Q: What does r2SCAN+U+rVV10 give for MnGe₃Br₈ [R3̄m]?
A: The electron band mass is 0.48 m_e.

Q: What does r2SCAN+rVV10 give for Ca₂Sn₂S₅ [Cmc2₁]?
A: The electron band mass is 0.51 m_e.

Task: estimate the r2SCAN meta-GGA result for YZnInS3 [Cmcm].
Answer: electron band mass 0.79 m_e

Task: estimate the r2SCAN meta-GGA result for CaY2H8 [Immm].
Answer: electron band mass 0.81 m_e

Q: What does r2SCAN+rVV10 give for CdGe₃Br₈ [R3̄m]?
A: The electron band mass is 0.46 m_e.

Task: estimate the r2SCAN meta-GGA result for RbZn2SbH2 [Cmcm].
Answer: electron band mass 0.49 m_e

Q: What does r2SCAN meta-GGA give for K₂S₂O₇ [C2/c]?
A: The electron band mass is 0.59 m_e.

Q: What does r2SCAN+rVV10 give for Rb4SiS4 [P42/nmc]?
A: The electron band mass is 0.38 m_e.

Q: What does r2SCAN meta-GGA give for NaAgCu₂Cl₄ [I4̄2m]?
A: The electron band mass is 0.36 m_e.

Task: estimate the r2SCAN meta-GGA result for orthorhombic Ba₂SiO₄ [Pnma].
Answer: electron band mass 0.75 m_e

Q: What does r2SCAN+rVV10 give for C13H14N6O6 [P-1]?
A: The electron band mass is 22.00 m_e.

Task: estimate the r2SCAN+rVV10 result for C₂₁H₂₁OP [R3].
Answer: electron band mass 2.00 m_e

Task: estimate the r2SCAN+U result for FeSbO₄ [I4̄m2].
Answer: electron band mass 0.58 m_e

Q: What does r2SCAN meta-GGA give for Li5Nb6O18 [P1]?
A: The electron band mass is 29.00 m_e.

Q: What does r2SCAN+rVV10 give for SnHPO₄ [P2₁/c]?
A: The electron band mass is 0.78 m_e.

Q: What does r2SCAN+rVV10 give for Ba5Bi3F [I4/mcm]?
A: The electron band mass is 0.42 m_e.